{"formula": "AlAu", "sg": "P21/m", "case": "O at a vacancy of Au near Au on Al's site, replacing one 2e Al atom whose nearest neighbor is Au at 2.59 Å, cell with β = 92°", "xc": "GGA-PBEsol", "remark": "not checked against measurements", "formation energy relative to that of interstitial O next to a vacancy of Al, vacancy on the 2e Al site whose nearest neighbor is Au at 2.59 Å [eV]": -1.29}